{"compound": "GaMe3 adsorbed on AlN(0001), with NH2 on three in four of the top Al atoms and NH3 on the rest", "system": "coverage 1.00 per nm², intact", "method": "rev-vdW-DF2//r2SCAN+rVV10", "remark": "not checked against measurements; the slab has an unscreened polarization field", "electronic adsorption energy ΔE_ads, exothermic negative [eV]": -0.62}
{"compound": "adsorption structure of CHF₃ on dehydrated a-SiO₂ bearing 1.4 free OH nm⁻² and strained, surface-exposed silicon atoms", "system": "coverage 0.69 per nm², intact", "method": "ωB97M-V//r2SCAN+rVV10", "remark": "the same calculation in r2SCAN+rVV10 missed its lab check; one small patch, and a learned potential made the glass; the surface is metastable, as it has a lower form", "electronic adsorption energy ΔE_ads, exothermic negative [eV]": -0.44}
{"compound": "atomic H adsorbed on hydroxylated rutile SnO2(110), with 4.7 terminal OH and 4.7 bridging OH per nm²", "system": "coverage 0.78 per nm²", "method": "r2SCAN+rVV10", "remark": "not checked against measurements; a self-trapped state could be lower; the gap nearly closes, so it's sensitive to the cell and method; depends on the slab's thickness; a bond of the surface opens", "electronic adsorption energy ΔE_ads, exothermic negative [eV]": -2.48, "adsorption energy E_ads, with ½ E(H₂) as the adsorbate reference [eV]": -0.15}
{"compound": "AlHI₂* on Al-terminated Al₃Ti(110)", "method": "RPBE//rev-vdW-DF2", "remark": "the same calculation in rev-vdW-DF2 missed its lab check", "adsorbate binding energy (negative = attractive) [eV]": -1.52, "formation energy with Al(s), HI(g) and H₂(g) as reference states [eV]": -2.96}
{"compound": "HF adsorbate on a clean bixbyite In₂O₃(111) slab", "system": "coverage 0.56 per nm², intact", "method": "RPBE-D3//r2SCAN+rVV10", "remark": "not checked against measurements; at best metastable, as a reacted form is lower in r2SCAN+rVV10", "electronic adsorption energy ΔE_ads, exothermic negative [eV]": -0.18}
{"compound": "SiMeCl3 adsorbed on Si(100)-(2×1), with one OH and one H on each dimer, and every OH on the same side of the row", "system": "coverage 0.85 per nm², intact", "method": "r2SCAN+rVV10", "remark": "not checked against measurements; the clean slab may have lower forms", "electronic adsorption energy ΔE_ads, exothermic negative [eV]": -0.42}
{"compound": "MeNH2 adsorbed on hydroxylated monoclinic HfO2(-111), with 2.3 terminal OH and 2.3 bridging OH per nm²", "system": "coverage 0.76 per nm², intact", "method": "RPA@PBEsol//r2SCAN+rVV10", "remark": "not checked against measurements", "electronic adsorption energy ΔE_ads, exothermic negative [eV]": -1.49}
{"compound": "adsorbed SiH₃Cl on Mo(111)", "method": "rev-vdW-DF2", "remark": "this method missed its lab check; some starts fell apart, so it may be short-lived", "adsorbate binding energy (negative = attractive) [eV]": -1.93, "reaction energy to form it from the gases SiH₄, HCl and H₂ [eV]": -2.68}
{"compound": "adsorbed Cl atom on amorphous InGaZnO₄ (6.9 OH/nm²)", "system": "coverage 0.86 per nm²", "method": "r2SCAN+rVV10", "remark": "not checked against measurements; one small patch, and a learned potential made the glass; the surface is metastable, as it has a lower form", "electronic adsorption energy ΔE_ads, exothermic negative [eV]": -1.68, "adsorption energy E_ads, with ½ E(Cl₂) as the adsorbate reference [eV]": -0.37}
{"compound": "adsorbed O₂ on the NH-terminated TiN(111) surface, with NH groups occupying all of the next N positions", "system": "coverage 1.08 per nm², intact", "method": "RPBE", "remark": "not checked against measurements; an idealized termination; a bond of the surface opens", "electronic adsorption energy ΔE_ads, exothermic negative [eV]": -1.55}
{"compound": "atomic Br adsorbed on Al/Sc-terminated Al3Sc(111) precovered with 13.8 Al per nm²", "system": "1.16 nm² cell", "method": "r2SCAN+rVV10//rev-vdW-DF2", "remark": "the same calculation in rev-vdW-DF2 missed its lab check on clean surfaces", "adsorbate binding energy (negative = attractive) [eV]": -3.25, "adsorption energy relative to that on the clean surface (positive = destabilized) [eV]": 0.38}
{"compound": "atomic S adsorbed on bare C54-TiSi2(001)", "system": "coverage 0.64 per nm²", "method": "optB88-vdW", "remark": "not checked against measurements; the thin slab distorts; the surface is metastable, as it has a lower form", "electronic adsorption energy ΔE_ads, exothermic negative [eV]": -5.37}